Calculated properties

Task: estimate the r²SCAN result for hexagonal InTi4N3 in #194 (remark: metallic, and in good metals electrons carry most of the heat).
Answer: electronic thermal conductivity by Wiedemann Franz at 300 K 11 W/(m K), bulk over shear modulus 1.42, longitudinal sound speed 8.03 km/s, transverse sound speed 4.84 km/s, mean sound speed 5.35 km/s, Debye temperature 700 K and minimum lattice thermal conductivity 1.9 W/(m K)